Computed values

formula & system & method & remark & transport cross-section σ_tr at E = 100 eV [Å²] & transport cross-section σ_tr at E = 300 eV [Å²] & transport cross-section σ_tr at E = 1000 eV [Å²] & transport cross-section σ_tr at E = 3000 eV [Å²] \\
\hline
Li + Fe system (two neutral atoms in free space) & lowest-energy state found, classical scattering from the repulsive branch, as a function of c.m. collision energy & scalar-relativistic CCSD(T) & not checked against measurements & 1.46 & 0.730 & 0.298 & 0.113 \\
B + Sc system (two neutral atoms in free space) & lowest-energy state found, classical scattering from the repulsive branch, as a function of c.m. collision energy & scalar-relativistic PBE0 & not checked against measurements & 1.88 & 1.02 & 0.414 & 0.159 \\
Be + B system (two neutral atoms in free space) & lowest-energy state found, classical scattering from the repulsive branch, as a function of c.m. collision energy & scalar-relativistic Hartree-Fock & not checked against measurements & 0.909 & 0.368 & 0.115 & 0.0300 \\
Cs + Pb system (two neutral atoms in free space) & lowest-energy state found, classical scattering from the repulsive branch, as a function of c.m. collision energy & scalar-relativistic Hartree-Fock & not checked against measurements & 6.67 & 4.20 & 2.41 & 1.34 \\
H + Fe system (two neutral atoms in free space) & lowest-energy state found, classical scattering from the repulsive branch, as a function of c.m. collision energy & scalar-relativistic CCSD(T) & not checked against measurements; less sure, as one determinant describes the pair poorly & 0.745 & 0.348 & 0.121 & 0.0347 \\
Ba + Lu system (two neutral atoms in free space) & lowest-energy state found, classical scattering from the repulsive branch, as a function of c.m. collision energy & scalar-relativistic PBE0 & not checked against measurements & 5.84 & 3.70 & 2.10 & 1.18 \\
an isolated pair of neutral Pd and Xe atoms & lowest electronic state found, classical scattering by the repulsive part of the potential, by centre-of-mass energy & scalar-relativistic LDA & not checked against measurements & 5.31 & 3.53 & 2.01 & 1.09 \\
Sc + Fe system (two neutral atoms in free space) & lowest-energy state found, classical scattering from the repulsive branch, as a function of c.m. collision energy & scalar-relativistic PBE0 & not checked against measurements & 2.83 & 1.77 & 0.984 & 0.486 \\